Boltzmann equation in r2SCAN+U predicts that MnFeO3 [Ibca] has a relative contribution of phonon coherences to the lattice thermal conductivity at 300 K (BTE, r2SCAN+U) of 9.74 % and an average frequency-normalised phonon broadening at 300 K at the r2SCAN+U level of 2.2 %.

Boltzmann equation in r2SCAN+U+rVV10 gives PbCuAsO4 [P-1] a relative contribution of phonon coherences to the lattice thermal conductivity at 300 K (BTE, r2SCAN+U) of 10.11 %, a lowest directional κ_L at 300 K (r2SCAN+U, phonon BTE) of 1.33 W m-1 K-1, a κ_L,max/κ_L,min at 300 K from the r²SCAN+U phonon BTE of 1.95, a mean relative phonon linewidth at 300 K (BTE, r2SCAN+U) of 2.69 % and an orientation-averaged phonon thermal conductivity at T = 300 K from r²SCAN+U Boltzmann transport calculations of 1.84 W m-1 K-1.

Boltzmann equation in r2SCAN+U predicts that Li4Co3Fe(PO4)4 [Pm] has a relative contribution of phonon coherences to the lattice thermal conductivity at 300 K (BTE, r2SCAN+U) of 17.95 % and a mean relative phonon linewidth at 300 K (BTE, r2SCAN+U) of 4.29 %.

Boltzmann equation in r2SCAN+U predicts that CrVO4 [C2/m] has a relative contribution of phonon coherences to the lattice thermal conductivity at 300 K (BTE, r2SCAN+U) of 5.62 % and a mean relative phonon linewidth at 300 K (BTE, r2SCAN+U) of 2.11 %.

Boltzmann equation in r2SCAN+U predicts that CuZn2(AsO4)2 [P-1] has a relative contribution of phonon coherences to the lattice thermal conductivity at 300 K (BTE, r2SCAN+U) of 5.11 % and a mean relative phonon linewidth at 300 K (BTE, r2SCAN+U) of 1.99 %.

Boltzmann equation in r2SCAN+U gives MgMnP2O7 [C2] a relative contribution of phonon coherences to the lattice thermal conductivity at 300 K (BTE, r2SCAN+U) of 22.51 % and a mean relative phonon linewidth at 300 K (BTE, r2SCAN+U) of 6.19 %.

Boltzmann equation in r2SCAN+U predicts that Mn2CrSbO6 [P21/c] has a relative contribution of phonon coherences to the lattice thermal conductivity at 300 K (BTE, r2SCAN+U) of 13.20 % and a mean relative phonon linewidth at 300 K (BTE, r2SCAN+U) of 2.82 %.

Boltzmann equation in r2SCAN+U+rVV10 gives HfVCl6 [P-31c] a relative contribution of phonon coherences to the lattice thermal conductivity at 300 K (BTE, r2SCAN+U) of 4.89 % and an average phonon linewidth-to-frequency ratio at 300 K from r2SCAN+U+vdW of 1.6 %.

Boltzmann equation in r2SCAN+U predicts that Cu2Fe2Ge4O13 [P21/m] has a relative contribution of phonon coherences to the lattice thermal conductivity at 300 K (BTE, r2SCAN+U) of 17.88 % and a mean relative phonon linewidth at 300 K (BTE, r2SCAN+U) of 2.29 %.

Boltzmann equation in r2SCAN+U predicts that Li2CuW2O8 [P-1] has a relative contribution of phonon coherences to the lattice thermal conductivity at 300 K (BTE, r2SCAN+U) of 8.00 % and a mean relative phonon linewidth at 300 K (BTE, r2SCAN+U) of 2.40 %.

Boltzmann equation in r2SCAN+U gives spinel Ni2GeO4 a relative contribution of phonon coherences to the lattice thermal conductivity at 300 K (BTE, r2SCAN+U) of 1.48 % and an average frequency-normalised phonon broadening at 300 K at the r2SCAN+U level of 0.9 %.

Boltzmann equation in r2SCAN+U gives infinite-layer SrFeO2 [P4/mmm] a relative contribution of phonon coherences to the lattice thermal conductivity at 300 K (BTE, r2SCAN+U) of 3.65 % and a mean relative phonon linewidth at 300 K (BTE, r2SCAN+U) of 2.98 %.